Within r2SCAN, MnGeOSe in P21/c, #14 is found to have a Ge–O nearest-neighbor distance of 1.82 Å, a Mn–O nearest-neighbor distance of 1.98 Å and a Ge–Se nearest-neighbor distance of 2.45 Å.

Within r²SCAN+rVV10, MgHfCl6 in P-31c, #163 is found to have a Hf–Cl nearest-neighbor distance of 2.45 Å and a Mg–Cl nearest-neighbor distance of 2.49 Å.

clinopyroxene CaMgGe2O6 was studied in r2SCAN, where its Ge–O nearest-neighbor distance equals 1.70 Å, its Mg–O nearest-neighbor distance equals 1.98 Å and its Ca–O nearest-neighbor distance equals 2.25 Å.

Within r²SCAN+rVV10, BaHgGeS4 in Ama2 is found to have a Ge–S nearest-neighbor distance of 2.18 Å, a Hg–S nearest-neighbor distance of 2.43 Å and a Ba–S nearest-neighbor distance of 3.20 Å.

Within r²SCAN+rVV10, K2Cu2HfTe4 in C222, #21 is found to have a Cu–Te nearest-neighbor distance of 2.64 Å, a Hf–Te nearest-neighbor distance of 2.71 Å and a K–Te nearest-neighbor distance of 3.64 Å.

Within r²SCAN+rVV10, Np2OCl8 in Immm is found to have a Np–O nearest-neighbor distance of 2.03 Å and a Np–Cl nearest-neighbor distance of 2.46 Å.

Within r2SCAN, erbium oxyselenide in P-3m1, #164 is found to have an Er–O nearest-neighbor distance of 2.24 Å and an Er–Se nearest-neighbor distance of 2.93 Å.

YbMnO4 in I41/amd, #141 was studied in r²SCAN+U, where its Mn–O nearest-neighbor distance equals 1.68 Å and its Yb–O nearest-neighbor distance equals 2.27 Å.

Cs2U2SnTe6 in C2/m, #12 was studied in r²SCAN+rVV10, where its U–Te nearest-neighbor distance equals 3.06 Å, its Sn–Te nearest-neighbor distance equals 3.18 Å and its Cs–Te nearest-neighbor distance equals 3.81 Å.

Within r²SCAN+U, thallium nickelate in Pnma, #62 is found to have a Ni–O nearest-neighbor distance of 1.96 Å and a Tl–O nearest-neighbor distance of 2.22 Å.

Tl2NiPdCl6 in Fm-3m, #225 was studied in r²SCAN+U, where its Ni–Cl nearest-neighbor distance equals 2.40 Å, its Pd–Cl nearest-neighbor distance equals 2.50 Å and its Tl–Cl nearest-neighbor distance equals 3.47 Å.

Within r²SCAN+rVV10, C10H8BrNO3 in P21, #4 is found to have a C–H nearest-neighbor distance of 1.08 Å, a C–O nearest-neighbor distance of 1.23 Å, an O–N nearest-neighbor distance of 1.28 Å, a shortest C–C distance of 1.35 Å, a C–N nearest-neighbor distance of 1.36 Å and a C–Br nearest-neighbor distance of 1.89 Å.

Within r²SCAN+rVV10, BaMn2Sb2 in I4/mmm, #139 is found to have a Mn–Sb nearest-neighbor distance of 2.74 Å and a Ba–Sb nearest-neighbor distance of 3.66 Å.

Zr3CBiN in P-3m1, #164 was studied in r2SCAN, where its Zr–C nearest-neighbor distance equals 2.27 Å, its Zr–N nearest-neighbor distance equals 2.28 Å and its Zr–Bi nearest-neighbor distance equals 3.10 Å.

Within r2SCAN, RbTlAgF3 in P21/m, #11 is found to have a Tl–F nearest-neighbor distance of 2.28 Å, an Ag–F nearest-neighbor distance of 2.30 Å and a Rb–F nearest-neighbor distance of 2.72 Å.

Na2TiV2S6 in C2/m, #12 was studied in r2SCAN, where its V–S nearest-neighbor distance equals 2.37 Å, its Ti–S nearest-neighbor distance equals 2.42 Å and its Na–S nearest-neighbor distance equals 2.81 Å.

Within r2SCAN, Ca2Pd3Al5 in Ibam, #72 is found to have a Pd–Al nearest-neighbor distance of 2.51 Å and a Ca–Al nearest-neighbor distance of 3.16 Å.

Within r²SCAN+rVV10, ScUSe4 in P2/m, #10 is found to have a Sc–Se nearest-neighbor distance of 2.70 Å and a U–Se nearest-neighbor distance of 2.71 Å.

BaMn3(BO3)4 in R32, #155 was studied in r²SCAN+U, where its B–O nearest-neighbor distance equals 1.36 Å, its Mn–O nearest-neighbor distance equals 1.88 Å and its Ba–O nearest-neighbor distance equals 2.58 Å.

Ca2VPt4Ge3 in P-4m2, #115 was studied in r2SCAN, where its Pt–Ge nearest-neighbor distance equals 2.43 Å, its V–Pt nearest-neighbor distance equals 2.54 Å and its Ca–Ge nearest-neighbor distance equals 3.14 Å.

Ta2Co2Zn in P4/mbm, #127 was studied in r2SCAN, where its Ta–Co nearest-neighbor distance equals 2.47 Å and its Co–Zn nearest-neighbor distance equals 2.71 Å.

C2H9NO6P2 in P-1, #2 was studied in r²SCAN+rVV10, where its H–N nearest-neighbor distance equals 1.03 Å, its H–O nearest-neighbor distance equals 1.03 Å, its C–H nearest-neighbor distance equals 1.09 Å, its C–N nearest-neighbor distance equals 1.50 Å and its P–O nearest-neighbor distance equals 1.50 Å.

La2ZnSi in Imm2, #44 was studied in r2SCAN, where its Zn–Si nearest-neighbor distance equals 2.52 Å, its La–Si nearest-neighbor distance equals 3.17 Å and its La–Zn nearest-neighbor distance equals 3.18 Å.

NiPS in Pmn21, #31 was studied in r2SCAN, where its P–S nearest-neighbor distance equals 2.13 Å and its Ni–P nearest-neighbor distance equals 2.27 Å.

Within r2SCAN, LiAg4F5 in I4 is found to have a Li–F nearest-neighbor distance of 1.98 Å and an Ag–F nearest-neighbor distance of 2.36 Å.

Within r2SCAN, Hf(Se2O5)(SeO4) in Cc, #9 is found to have a Se–O nearest-neighbor distance of 1.61 Å and a Hf–O nearest-neighbor distance of 2.02 Å.

Pb2MgSnS5 in Cmc21, #36 was studied in r²SCAN+rVV10, where its Sn–S nearest-neighbor distance equals 2.34 Å, its Mg–S nearest-neighbor distance equals 2.51 Å and its Pb–S nearest-neighbor distance equals 2.76 Å.

Within r²SCAN+rVV10, FrGdS2 in R-3m is found to have a Gd–S nearest-neighbor distance of 2.80 Å and a Fr–S nearest-neighbor distance of 3.54 Å.

Sc4P3Se in Cmmm was studied in r2SCAN, where its Sc–P nearest-neighbor distance equals 2.61 Å and its Sc–Se nearest-neighbor distance equals 2.73 Å.

Within r2SCAN, Zr2FeIn in P4/mmm is found to have a Zr–Fe nearest-neighbor distance of 2.79 Å and a Zr–In nearest-neighbor distance of 3.11 Å.

Within r²SCAN+rVV10, TlNiS in P21/c is found to have a Ni–S nearest-neighbor distance of 2.13 Å and a Tl–Ni nearest-neighbor distance of 2.73 Å.

RbBeTiTe3 in P21/m, #11 was studied in r²SCAN+rVV10, where its Be–Te nearest-neighbor distance equals 2.43 Å, its Ti–Te nearest-neighbor distance equals 2.74 Å and its Rb–Te nearest-neighbor distance equals 3.62 Å.